First-principles data

Within DFT-PBEsol, ScGaN<sub>2</sub> (P3m1, no. 156) (+3% (11-20) biaxial strain) is found to have an energy relative to the unstrained cell of 17.47 meV/atom and a mean in-plane stress, positive in tension of 7.503 GPa.
Within PBE+D3(BJ), WMoS<sub>2</sub>Se<sub>2</sub> (P3m1, no. 156) is found to have a volume of 19 Å³ per atom.
LaLuO<sub>3</sub> (P3m1, no. 156) (+1% (0001) biaxial strain) was studied in DFT-PBEsol, where its volume equals 14 Å³ per atom.
Co<sub>3</sub>Ag (I4/mmm, no. 139) (magnetic moments reversed on every other (100) plane) was studied in DFT-PBE, where its density of states within about 0.4 eV of the Fermi level equals 1.601 states/eV per atom, its largest spin moment on one atom equals 1.792 μB and its energy relative to the ferromagnetic start equals 160.7 meV per Co atom.
Within vdW-DF-cx, HfZr<sub>3</sub>O<sub>8</sub> (Pmm2, no. 25) (+2% (001) biaxial strain) (remark: doubtful) is found to have a hole mass (harmonic mean over directions) of 1.392 m_e.
Within r2SCAN+D3(BJ)-ATM+SOC, W<sub>4</sub>Ag<sub>3</sub> (Fmm2, no. 42) (remark: doubtful: it includes the strain energy of another functional's geometry) is found to have a formation energy of 0.4 eV per atom.
scheelite LaNbO<sub>4</sub> (at a pressure of 3 GPa) was studied in DFT-PBE, where its lowest optical phonon at the zone centre (negative if imaginary) equals 85.95 cm⁻¹.
Within rev-vdW-DF2, MoTaTe4 (P-6m2) (-2% biaxial strain in the (0001) plane) is found to have a volume of 25 Å³ per atom.
TaNbRu2 (P4/mmm) was studied in DFT-PBEsol, where its lowest optical phonon at the zone centre (negative if imaginary) equals 106.3 cm⁻¹.
Within PBE+D3(BJ), Hf2SSe3 (P-3m1) (+2% biaxial strain in the (0001) plane) is found to have a lattice constant a of 3.759 Å, a lattice constant c of 23.81 Å, a density of 7.136 g/cm³, a mean distance to the nearest neighbour of 2.638 Å, a shortest distance from Hf to its first shell of neighbours of 2.556 Å and a longest distance from Hf to its first shell of neighbours of 2.690 Å.
Within DFT-PBE, Pt<sub>5</sub>S<sub>7</sub>Se<sub>3</sub> (P3m1, no. 156) (ordered P3m1 structure with 10% unlike-atom pairs) (remark: doubtful: it includes the strain energy of another functional's geometry) is found to have a formation energy of -0.3 eV per atom.
NiRhAsBi (P3m1) was studied in PET-OMat-S (machine-learned potential), where its lowest optical phonon at the zone centre (negative if imaginary) equals 91.83 cm⁻¹.
Ca<sub>3</sub>TiCAs<sub>2</sub> (P-6m2, no. 187) (at a pressure of 1 GPa) was studied in DFT-PBE (remark: not the ground state), where its volume equals 23 Å³ per atom.
Within DFT-r2SCAN, Ni8CN (Fm-3m) (on the lattice of Fe8CN) is found to have a magnetic moment of 0.4 μB per atom.
HfCo<sub>3</sub>Al<sub>2</sub> (P6/mmm, no. 191) was studied in DFT-PBEsol, where its density of states within about 0.2 eV of the Fermi level equals 0.846 states/eV per atom, its spin polarisation near the Fermi level equals -31.11 % and its largest spin moment on one atom equals 0.206 μB.
Within rev-vdW-DF2, HfZrSe4 (C2/m) (+1.5% biaxial strain in the (100) plane) is found to have an energy relative to the unstrained cell of 4.699 meV/atom and a mean in-plane stress, positive in tension of 1.924 GPa.